DFT results

the reaction HCO* → CH* + O* on Al-terminated D023-ZrAl3(110)
functional: rev-vdW-DF2
remark: not checked against measurements
ΔE<sub>r</sub> (each adsorbed species calculated separately): -1.94 eV

the reaction ScCp2* + H* → Sc(Cp)* + CpH* on Sc/Si-terminated ScSi(010) (axes c < a < b)
functional: optB88-vdW//rev-vdW-DF2
remark: this method puts whole depositions too far uphill
ΔE<sub>r</sub> (each adsorbed species calculated separately): 1.85 eV